First-principles data

crystal; space group; method; remark; result
TaV2C; C2221; DFT (r2SCAN); -; energy of formation -0.4 eV per atom
MgO(100) [Fm-3m] covered by OsP2(101) [Pnnm]; -; r2SCAN+rVV10 with HSE06 band edges; -; "valence offset (film less substrate) 2.24 eV; conduction offset (film less substrate) -3.07 eV"
VTi3C4; Cmmm; DFT (r2SCAN); -; volume 10 Å³ per atom
ZnO(10-10) [P63mc] covered by InPO4(010) [Cmcm]; -; r2SCAN+rVV10 with HSE06 band edges; -; "valence offset (film less substrate) -0.111 eV; conduction offset (film less substrate) 1.90 eV"
P-3m1 CaCd2P2(10-11) on P63mc BeO(10-10); -; r2SCAN+rVV10; -; "work of separation 0.612 J/m²; shortest distance across 2.36 Å; interface dipole 0.252 eV"
HfSeS/W0.75Mo0.25Te2 bilayer; -; HSE06 with r2SCAN's spin-orbit shift; unreliable, as it has next to no gap; "computed lower sheet's gap 1.22 eV; computed upper sheet's gap 1.41 eV"
CeO2(111) [Fm-3m] covered by Si3N4(0001) [P63/m]; -; r2SCAN+rVV10 with HSE06 band edges; -; "valence offset (film less substrate) 1.92 eV; conduction offset (film less substrate) 4.23 eV"
Si(110) [Fd-3m] covered by YNiSb(110) [F-43m]; -; r2SCAN+rVV10 with HSE06 band edges; -; "valence offset (film less substrate) 0.317 eV; conduction offset (film less substrate) -0.398 eV"
Au(110) [Fm-3m] grown on Pr2O2Te(103) [I4/mmm]; -; r2SCAN+rVV10; this method failed a lab check: work of separation; work of separation 1.26 J/m²
MgTiO3(0001) [R-3] grown on MgS(100) [Fm-3m]; -; r2SCAN+rVV10; -; "work of separation 0.607 J/m²; shortest distance across 2.12 Å; interface dipole -0.787 eV"
F-43m ZnSe(110) on Fm-3m Cs2PtCl6(110); -; r2SCAN+rVV10; -; "work of separation 0.197 J/m²; shortest distance across 2.55 Å; interface dipole -0.0764 eV"
Bi2GeO5(100) [Cmc21] covered by Bi2Al4O9(100) [Pbam], fit 2; -; r2SCAN+rVV10 with HSE06 band edges; -; "valence offset (film less substrate) 0.832 eV; conduction offset (film less substrate) 1.16 eV"